| Crystal | System | Theory | Remark | Nearest-neighbor distance from adsorbate Si to surface Si [Å] | Longest intra-adsorbate Si-H bond length [Å] | r_max(Si–Si), adsorbate-internal bonds [Å] |
|---|---|---|---|---|---|---|
| SiH3SiHSiH3 adsorbed on the mixed nickel/silicon-terminated (111) face of NiSi already covered with 8.6 CO species per square nanometer | 1.16 nm² cell | rev-vdW-DF2 | the layer rearranges into a higher form than its reference, and a lower one may exist | 2.39 | 1.50 | 2.37 |